Formula & Space group & Method & E_f [eV/atom] \\
\hline
Co4InS8 & F-43m & PET-OMat-S (machine-learned potential) & -0.40 \\